First-principles data

interstitial C at the asymmetric 31° grain boundary (-5 -3 4)/(-3 2 1) in θ-CuAl2, site ranked 1 of 95 from the most stable by a learned potential, 0.91 solute atoms per nm² by DFT-r2SCAN → shortest C-Al distance 1.97 Å, Voronoi volume of the C solute 10.2 Å³
nonpolar Pbcn phase of HfO<sub>2</sub> with 12.5% of the cations replaced by Al, 6.25% by Ti and 3.12% of the O atoms removed for charge neutrality, relaxed lattice parameters and positions (zero stress), one Hf<sub>26</sub>Al<sub>4</sub>Ti<sub>2</sub>O<sub>62</sub> SQS, no configurational averaging by r2SCAN+rVV10 → effective coordination number of O 2.8, mean bond length of O 2.034 Å
gas-phase EI fragmentation pathway BiF<sub>3</sub> + e⁻ → BiF<sub>2</sub> + F⁺ + 2e⁻ by CCSD(T)//ωB97X-D3(BJ) (remark: not checked against measurements) → thermochemical threshold energy at 0 K 21.79 eV
aqueous cleavage of the Si-Si bond of SiH2(OH)-SiH2PH2 (a cluster model of phosphorus-doped silicon) by HF2⁻, 3 additional explicit water molecules, 1 M etchant, associative mechanism by B3LYP-D4/C-PCM (remark: this method missed its lab check) → Gibbs energy rise at 25 °C (between the two points that set ωB97M-V's barrier) 83.1 kJ/mol
thermal ALD of Rh on Rh(111) from RhH(PF3)4, then (CH3)2NNH2, doses: 10 Pa for 2 s then 100 Pa for 10 s, with 5 s purges by a mean-field microkinetic model on r2SCAN+rVV10//rev-vdW-DF2 (worse than guessing on published processes) (remark: this model missed its lab check; the slab's lower magnetic state isn't used; self-limited growth, with solid Rh2P favoured; the precursor alone deposits more if its residues can form a compound; growth that counts as self-limited may still rise with the dose) → net Rh growth per cycle (300 °C) 1.7 atoms/nm²
non-crystalline In-Ga oxide of metal composition In:Ga = 3:1, O atom (bonded to 3 In and 1 Ga; 3.52 Å from the defect) at interstitial H (charge -1; as a hydroxyl; nearest metals In at 2.4 Å, In at 2.5 Å, In at 2.6 Å, Ga at 2.9 Å and In at 2.9 Å) by HSE06 on r2SCAN geometries (remark: such values missed their lab check; a learned potential made the glass; it may ionize in a larger cell; metals trap two of the electrons, and in HSE06 such forms are almost never as stable as charge +1; the sign means little, as η is near 1) → quadrupole coupling C_Q of ¹⁷O 2.08 MHz
amorphous SiO2 with 4.1 OH per nm², reaction APTES → C9H22NO3Si* + H* (by N-H scission, opening one of the surface's Si-O bonds; APTES = (3-aminopropyl)triethoxysilane), 1.45 nm² cell by r2SCAN+rVV10 (remark: not checked against measurements; one patch of a glass that a learned potential made; the slab has a lower form) → reaction energy (from the separated reactants to the adsorbed products) -1.40 eV
amorphous HfO<sub>2</sub> surface with an OH density of 6.7 nm⁻², reaction O-H* + HfCp2Cl2 → O-Hf(C5H5)2Cl* + HCl (HfCp2Cl2 = dichlorobis(cyclopentadienyl)hafnium) at a full inhibitor layer of (dimethylamino)trimethylsilane (bound by SiMe3(NMe2) + H* → SiC3H9* + C2H7N; 2.5 per nm²), less one molecule per cell,, 1.19 nm² periodic slab model by rev-vdW-DF2//r2SCAN+rVV10 (remark: not checked against measurements; from a constrained structure, not a true saddle; one patch of a glass that a learned potential made) → transition-state energy (relative to the separated reactants) 0.70 eV, activation barrier (from the adsorbed state) 1.64 eV, shift of the transition-state energy by the inhibitor (inhibited less uninhibited surface, each at its best site) 1.04 eV
oxygen interstitial in a-InGaZnO<sub>4</sub>, site relaxing to an O–O peroxide dimer in the 0 charge state, with neighbors Ga at 1.88 Å and Zn at 1.98 Å on one end, Zn at 2.02 Å and In at 2.45 Å on the other by DD-PBE0 (remark: a learned potential made the glass; not checked against measurements, and a related check on crystals missed; one site in one model; includes a lasting rearrangement of the glass) → transition level below conduction band (0/-2) 1.59 eV, transition level above valence band (0/-2) 1.93 eV
AlEt3 adsorbed on Mo(110), with half a layer of O in threefold hollows (2×1), coverage 0.89 per nm², reacted: split into AlC4H10 (on O) and C2H5 (on Mo), 1 Al-C bond opened by vdW-DF2 (remark: not checked against measurements; counts from the monomer, though the vapour can be largely dimers; other products may be lower) → reactive adsorption energy from the gas (negative if exothermic) -2.00 eV
solid C9H27PSi3 (SMILES C[Si](C)(C)P([Si](C)(C)C)[Si](C)(C)C), crystalline molecular solid, P21/c symmetry, primitive-cell Z = 4 by rev-vdW-DF2 → mean Si-P bond length 2.262 Å, mean Si-C bond length 1.886 Å, shortest intermolecular H-H contact 2.26 Å, shortest intermolecular C-H contact 2.91 Å, shortest intermolecular P-H contact 3.04 Å
interstitial H in the stack W(110)/amorphous Al<sub>2</sub>O<sub>3</sub>/W(110), with 6.2 additional O/nm², 8.6 Å off the electrode's outermost plane at interface 1, located in a-Al<sub>2</sub>O<sub>3</sub>, 8.8×10¹³ per cm² by LAK (remark: one site in one model; a lone defect's would differ; only one void was searched; not checked against measurements) → formation energy at the electrode's Fermi level (against H2 molecules) -0.76 eV
amorphous Al<sub>2</sub>O<sub>3</sub>/amorphous InGa<sub>3</sub>Zn<sub>2</sub>O<sub>8</sub> heterostructure, O vacancy with added 2 H (charge +2; 0.9 Å into the amorphous InGa3Zn2O8 from the interface; nearest its centre are O at 1.7 Å, H at 1.8 Å and O at 1.8 Å) in a stack by PBEsol on HSE06 geometries (remark: atoms' shifts narrowly missed their lab check; one small model of the interface; includes a wider rearrangement of the stack) → initial-state Ga 2p binding-energy shift caused by the defect (one atom 4.8 Å from the defect's centre) 0.35 eV
freestanding (210)-oriented brookite (Pbca) TiO<sub>2</sub> film 3 cation layers thick, indexed with a = 9.2 Å, b = 5.4 Å, c = 5.1 Å, no adsorbates by LDA on r2SCAN+rVV10 geometries (remark: not checked against measurements; these methods wrongly put other TiO2 phases below rutile) → energy relative to the bulk rutile (P42/mnm) phase 324.1 meV per cation, energy of the crystal that it was cut from relative to the bulk rutile (P42/mnm) phase -31.7 meV per cation
Ru (hcp) sigma-7 (21-30)[0001] symmetric tilt boundary containing Co, solute concentration at the boundary of 1 atom/0.61 nm² by RPBE (remark: only its sign in r2SCAN was checked against measurements; the host has moments that may be an artifact) → Rice-Wang change in the work of separation per solute atom (negative if embrittling) (solute left where the cleavage finds it) 0.05 eV
AlN(10-10) with Al-NH<sub>2</sub> and N-H surface groups, one on each top Al and N atom, reaction N-AlCl2* + NH3 → N-AlCl(NH2)* + HCl (co-reactant's ligand exchange; following N-H* + AlCl3 → N-AlCl2* + HCl; the grafted Al is bonded to one N and two NH2 of the surface), 0.93 nm² simulation cell by transition-state theory on HSE06-D3(BJ)//r2SCAN+rVV10 (remark: r2SCAN+rVV10 missed its lab check on barriers; a higher saddle may lie on the way; the products lie above the transition state) → log10 of the rate constant of crossing the barrier in s⁻¹ (from the adsorbed state, 300 °C) 3.7, log10 of the rate constant of crossing the barrier in s⁻¹ (from the adsorbed state, 400 °C) 4.9